| Compound | System | Functional | Remark | Result |
|---|---|---|---|---|
| amorphous SiO2 with 1.4 free OH per nm² | etch step (*O)SiF3 + HCl(g) → *OH + SiClF3(g) (HCl breaking the last Si-O back bond; once the site has reacted with 2 HF), at the Si that starts bonded to F at 1.56, F at 1.57, F at 1.58 and O at 1.59 Å, whose 1.59 Å bond breaks, 1.45 nm² cell | transition-state theory on RPBE//r2SCAN+rVV10 | r2SCAN+rVV10 missed its lab check on barriers; one patch of a glass that a learned potential made; one site of one small amorphous model; the surface is metastable, as it has a lower form | log10 of the reaction rate per free site in s⁻¹ from the gas phase at 1 Torr and 25 °C -22.5; log10 of the reaction rate per free site in s⁻¹ from the gas phase at 1 Torr and 250 °C -12.0; log10 of the reaction rate per free site in s⁻¹ from the gas phase at 1 Torr and 600 °C -6.4 |
| m-HfO$_{2}$ | pair made of In replacing Hf and an interstitial H atom, lowest-energy configuration for each charge state | HSEsol | the pair may not be bound; not checked against measurements | lowest principal value of the elastic dipole tensor for q = -2, E$_{F}$ = E$_{VBM}$ (positive = expansive) 3.1 eV; intermediate principal value of the force dipole tensor (elastic dipole, positive for dilation of the crystal) in the -2 charge state, E$_{F}$ at the valence band top 9.2 eV; largest principal value of the elastic dipole tensor in charge state -2 with the Fermi level at the VBM (positive for lattice expansion) 19.6 eV |
| O-precovered Ru(0001) (0.25 ML, hcp sites, 2×2) | C atom (bonded to 2 H and 2 C; one of 2 alike) of intact adsorbed BuNH2, surface concentration Γ = 0.99 nm⁻² | r2SCAN ΔSCF on r2SCAN+rVV10 geometries | not checked against measurements | initial-state part of the C 1s shift (relative to C bonded to 2 H and 2 C in gaseous BuNH2, a mean over 2 such atoms, after adding the adsorbate-free surface's work function) 1.03 eV |